DFT results

[HSE06] RhMoW6 in #65: near-Fermi-level density of states (DOS, window half-width ≈ 0.2 eV) = 0.615 states/eV per atom, shear modulus (VRH average) = 134.7 GPa, isotropic Young's modulus in the Voigt–Reuss–Hill (VRH) scheme = 353.8 GPa, Poisson's ratio (Voigt–Reuss–Hill average) = 0.313, polycrystalline P-wave velocity = 5.330 km s⁻¹, transverse elastic wave velocity in the polycrystal = 2.781 km s⁻¹
[rev-vdW-DF2] PtRu2Sc3 in #65: near-Fermi-level density of states (DOS, window half-width ≈ 0.2 eV) = 0.441 states/eV per atom
[WC] Hf4AsC2S in P-6m2: near-Fermi-level density of states (DOS, window half-width ≈ 0.2 eV) = 0.332 states/eV per atom
[PBEsol] PbSn3Si2 in #44, using the Sn3GeSi2 cell parameters: near-Fermi-level density of states (DOS, window half-width ≈ 0.2 eV) = 0.049 states/eV per atom
[rev-vdW-DF2] ordered In0.75Ga0.25Sb in #160: near-Fermi-level density of states (DOS, window half-width ≈ 0.2 eV) = 0.046 states/eV per atom
[r2SCAN+D3(BJ)] beta-gold monoselenide, ε_[001] = +1%, uniaxial: near-Fermi-level density of states (DOS, window half-width ≈ 0.2 eV) = 0.052 states/eV per atom
[r²SCAN] PbGeSi3 in #160, using the SnGeSi3 cell parameters: near-Fermi-level density of states (DOS, window half-width ≈ 0.2 eV) = 0.108 states/eV per atom
[LDA] Al2Pt2Ir in #164, at p = 20 GPa: near-Fermi-level density of states (DOS, window half-width ≈ 0.2 eV) = 0.216 states/eV per atom
[LDA (VWN)] HfZr3Cu2 in P4mm: near-Fermi-level density of states (DOS, window half-width ≈ 0.2 eV) = 0.624 states/eV per atom
[HSE06] BaPtGa in P63/mmc (remark: doubtful): near-Fermi-level density of states (DOS, window half-width ≈ 0.2 eV) = 0.616 states/eV per atom
[BEEF-vdW] Al4Co5Ge in #123: near-Fermi-level density of states (DOS, window half-width ≈ 0.2 eV) = 0.469 states/eV per atom, spin polarization near EF = 33.41 %, largest atomic spin magnetic moment = 0.646 Bohr magnetons
[BEEF-vdW] niobium monoboride (NbB) in #62: near-Fermi-level density of states (DOS, window half-width ≈ 0.2 eV) = 0.226 states/eV per atom
[rev-vdW-DF2] RuTa3 in #225, using the Ta3Nb cell parameters: near-Fermi-level density of states (DOS, window half-width ≈ 0.2 eV) = 0.709 states/eV per atom, mean Fermi velocity ⟨vF⟩ = 4.542 10⁵ m/s
[BEEF-vdW] Sn3SSe3Te2 in #156: near-Fermi-level density of states (DOS, window half-width ≈ 0.2 eV) = 0.303 states/eV per atom
[LDA] ReMo2SSe5 in #8: near-Fermi-level density of states (DOS, window half-width ≈ 0.2 eV) = 0.540 states/eV per atom
[PBEsol] FeCr3Mo2 in #166, +3% strain along [11-20], no Poisson relaxation: near-Fermi-level density of states (DOS, window half-width ≈ 0.2 eV) = 1.552 states/eV per atom, elastic strain energy = 14.41 meV/atom, tension-positive uniaxial stress = 11.74 GPa
[vdW-DF3-opt2] BaCuZnAl in R3m: near-Fermi-level density of states (DOS, window half-width ≈ 0.2 eV) = 0.614 states/eV per atom, mean Fermi velocity ⟨vF⟩ = 4.521 10⁵ m/s
[BEEF-vdW] Nb3ZrC2P2 in #156: near-Fermi-level density of states (DOS, window half-width ≈ 0.2 eV) = 0.258 states/eV per atom
[WC] ZrTi2Si2 in P4/mbm: near-Fermi-level density of states (DOS, window half-width ≈ 0.2 eV) = 0.777 states/eV per atom
[rVV10] Zr2S2SeTe in #156, +1.5% biaxial (0001) strain at constant perpendicular cell length: near-Fermi-level density of states (DOS, window half-width ≈ 0.2 eV) = 0.285 states/eV per atom, elastic strain energy = 3.988 meV/atom, mean in-plane normal stress in the tension-positive convention = 1.589 GPa
[TM] Heusler MgNi2In in Fm-3m: near-Fermi-level density of states (DOS, window half-width ≈ 0.2 eV) = 0.607 states/eV per atom, mean Fermi velocity ⟨vF⟩ = 5.575 10⁵ m/s
[WC] NbPtAl2 in P4/mmm, +1.5% uniaxial strain along [001]: near-Fermi-level density of states (DOS, window half-width ≈ 0.2 eV) = 0.465 states/eV per atom, mean Fermi velocity ⟨vF⟩ = 4.275 10⁵ m/s, tension-positive uniaxial stress = 0.500 GPa
[OFR2] Ta2Si3C5 in #156: near-Fermi-level density of states (DOS, window half-width ≈ 0.2 eV) = 0.302 states/eV per atom
[HSE06] Ir3Pd in R-3m: near-Fermi-level density of states (DOS, window half-width ≈ 0.2 eV) = 0.759 states/eV per atom, mean Fermi velocity ⟨vF⟩ = 6.553 10⁵ m/s
[r²SCAN] Zn2CuMg in #123: near-Fermi-level density of states (DOS, window half-width ≈ 0.2 eV) = 0.210 states/eV per atom, mean Fermi velocity ⟨vF⟩ = 12.33 10⁵ m/s, direction-averaged Drude plasma frequency = 8.022 eV, Drude ħω_p (ab-plane component) = 7.983 eV, Drude plasma energy ħω_p along the c axis = 8.098 eV, bulk resistivity × MFP, directional mean = 10.12 10⁻¹⁶ Ω m²
[PBEsol] tetragonal YC2 in I4/mmm: near-Fermi-level density of states (DOS, window half-width ≈ 0.2 eV) = 0.253 states/eV per atom, mean Fermi velocity ⟨vF⟩ = 9.392 10⁵ m/s
[r²SCAN] Cu5Rh in #65, +3.6% [100]/[001] shear strain: near-Fermi-level density of states (DOS, window half-width ≈ 0.2 eV) = 0.437 states/eV per atom, elastic strain energy = 4.290 meV/atom, tangential stress = 3.119 GPa
[PBEsol] PdSr3Ba in #221 (remark: doubtful): near-Fermi-level density of states (DOS, window half-width ≈ 0.2 eV) = 0.833 states/eV per atom
[r2SCAN+D3(BJ)-ATM] Cu3Rh2 in #139, at p = 8 GPa: near-Fermi-level density of states (DOS, window half-width ≈ 0.2 eV) = 0.849 states/eV per atom, spin polarization near EF = -42.07 %, largest atomic spin magnetic moment = 0.711 Bohr magnetons
[HSE06] CuAu4 in #139: near-Fermi-level density of states (DOS, window half-width ≈ 0.2 eV) = 0.213 states/eV per atom
[r²SCAN] RuSeF in #156: near-Fermi-level density of states (DOS, window half-width ≈ 0.2 eV) = 0.518 states/eV per atom, mean Fermi velocity ⟨vF⟩ = 2.364 10⁵ m/s, spin polarization near EF = -99.95 %, largest atomic spin magnetic moment = 0.928 Bohr magnetons
[r²SCAN] Nb3V in #123: near-Fermi-level density of states (DOS, window half-width ≈ 0.2 eV) = 1.618 states/eV per atom, mean Fermi velocity ⟨vF⟩ = 4.177 10⁵ m/s, direction-averaged Drude plasma frequency = 8.045 eV, Drude ħω_p (ab-plane component) = 7.986 eV, Drude plasma energy ħω_p along the c axis = 8.161 eV, bulk resistivity × MFP, directional mean = 4.119 10⁻¹⁶ Ω m²